Calculated properties

Crystal  Symmetry  System  Theory  Remark  E_form [eV]
Y10In3Te3  P-62m  neutral Te vacancy, 32-atom cell, from the pure elements  DFT-HSE06  doubtful: it includes the strain energy of another functional's geometry  4.30
SnSi3  P1  neutral Sn vacancy (site 1 of 2), 32-atom cell, Sn-rich  DFT-HSE06  doubtful: it includes the strain energy of another functional's geometry  3.80
Ca2VMnO7  No. 8  neutral point defect Va_O (site 4 of 5), 33-atom cell, μi = μi(pure element)  r2SCAN+rVV10  doubtful: it includes the strain energy of another functional's geometry  2.34
Mg4IrCu3  No. 123  neutral point defect Va_Mg, 32-atom cell, μi = μi(pure element)  DFT-PBEsol  -  1.78
Fe8Co7Ni  No. 139  neutral point defect Va_Co (site 4 of 4), 32-atom cell, μi = μi(pure element)  DFT-PBEsol  -  1.59
Sc2ZnO4  No. 160  neutral point defect Zn_Sc (4-fold site), 28-atom cell, μi = μi(pure element)  DFT-r2SCAN  -  6.93
BaYPt2P2  No. 164  neutral point defect Va_Ba, 24-atom cell, μi = μi(pure element)  PET-OMat-S (machine-learned potential)  -  2.98
Pt5Ag3  No. 8  neutral point defect Va_Pt (site 3 of 3), 32-atom supercell, Pt-rich conditions  DFT-r2SCAN  -  1.41
ScInO3  No. 146  neutral point defect Va_O (site 2 of 2), 40-atom cell, μi = μi(pure element)  rMS-RPBEl  doubtful: it includes the strain energy of another functional's geometry  3.54
BaCo2Ga3  Cmcm  neutral Ga vacancy (7-fold site), 24-atom cell, from the pure elements  DFT-HSE06  doubtful: it includes the strain energy of another functional's geometry  -2.73
SrLa2ZrO6  R3  neutral Sr-on-La antisite (site 1 of 2), 70-atom cell, from the pure elements  r2SCAN+D3(BJ)  doubtful: it includes the strain energy of another functional's geometry  4.04
ordered ZnSe0.75Te0.25  No. 121  neutral point defect Zn_Te, 32-atom cell, μi = μi(pure element)  PET-OMat-S (machine-learned potential)  -  3.27